dissociation of adsorbed Rh(acac)(CO)2 into Rh(CO)2* and acac* on rhodium(211) bearing a CH3 precoverage of 5.6 nm⁻², 1.78 nm² cell, acac: acetylacetonate; r2SCAN+rVV10//rev-vdW-DF2 (remark: the same calculation in rev-vdW-DF2 missed its lab check on clean surfaces' barriers; the slab's lower magnetic state isn't used); activation barrier from the adsorbed reactant: 0.36 eV; energy of the transition state relative to the gas-phase reactant: -2.61 eV; energy of the transition state less that on the clean surface, both relative to the gas: 1.82 eV
CH3OH* decomposition to CH3O* and H* on the (110) face of molybdenum carrying 2.3 acetylacetonate groups per square nanometer, 1.75 nm² cell, acac: acetylacetonate; optB88-vdW//rev-vdW-DF2 (remark: the same calculation in rev-vdW-DF2 missed its lab check on clean surfaces' barriers; the layer has a lower arrangement that the search missed; the barrier may be too high, as the path starts above the reactants' lowest state); activation barrier from the adsorbed reactant: 0.62 eV; reverse activation barrier from the separately adsorbed products: 1.79 eV
reaction Ni(CH3CH(CH3)NC(CH3)NC(CH3)CH3)(iPr-amd)* → Ni(iPr-amd)* + CH3CH(CH3)NC(CH3)NC(CH3)CH3* on Al-terminated NiAl(100), iPr-amd: N,N'-diisopropylacetamidinate; r2SCAN+rVV10//rev-vdW-DF2 (remark: the same calculation in rev-vdW-DF2 missed its lab check; only an estimate, as no saddle converged); activation barrier from the adsorbed reactant: 0.71 eV
dissociation of adsorbed (CH3)3CNH2 into adsorbed CH3C(CH2)(CH3)NH2 and H on CH2CHCHCH2-precovered Ru(0001) (2.0 CH2CHCHCH2 per nm²), lateral cell area: 1.02 nm²; RPBE//rev-vdW-DF2 (remark: the reactant is unbound in this method, so this means little); activation barrier from the adsorbed reactant: 1.13 eV